formula; symmetry; system; method; remark; result
LiRh₂NiC; P4/mmm; lattice parameters set to MgRh₂NiC values; HSE06; -; calculated band gap 0.00 eV
ordered In₂Sn₀.₅Ge₀.₅S; I4̄; -; TPSS; -; calculated band gap 0.00 eV
MnFe₂Al₂In; I4/mmm; -; PBEsol+DMFT; -; "largest lasting moment of a d shell in the paramagnet 2.838 μB; largest instantaneous moment of a d shell 3.162 μB"
ordered Al₀.₆Ga₀.₄Sb₀.₄As₀.₆; Cm; +1% biaxial strain parallel to (001), zero out-of-plane strain; PET-OMAD-S (machine-learned potential); without LO-TO splitting; highest zone-center phonon frequency 336 cm-1
CaVZnF₆; P312; biaxial ε∥ = +1.2%, (0001) plane; LDA+U; -; largest spin moment on one atom 2.637 μB
VWRuC; P-6m2; -; PBEsol; -; formation energy -0.24 eV/atom
Zn₅CdS₂Se₄; P1; -; SCAN; -; calculated smallest direct gap 1.795 eV
La₂AgCu₃; Pmm2; -; HSE06; -; density of states within about 0.2 eV of the Fermi level 0.532 states/eV per atom
CaHOF; R3m; -; r2SCAN+D4; -; volume 13.6 Å³/atom
ordered MgZn₀.₂₅Cd₀.₇₅Ga; P4̄3m; -; MS-PBEl; -; volume 21.5 Å³/atom
HgGaBr₄; P1̄; P = 4.5 GPa; r2SCAN+D3(BJ); without LO-TO splitting; highest zone-center phonon frequency 306 cm-1
BeZnGe2N4; I-4; at 4.5 GPa; PET-OMat-S (machine-learned potential); -; volume 10.3 Å³/atom
YTi2InC; P4/mmm; -; N12; -; lowest optical phonon at the zone centre (negative if imaginary) 90.51 cm⁻¹
PtS2Cl2; C2/m; -; r2SCAN+D3(BJ); doubtful; mean electron effective mass 1.00 m_e
Rb₂GeClBr₃; Immm; -; PBEsol; -; volume 34.0 Å³/atom
Li₂SnF₆; P3̄1m; -; r2SCAN+D3(BJ)-ATM; -; calculated smallest direct gap 6.404 eV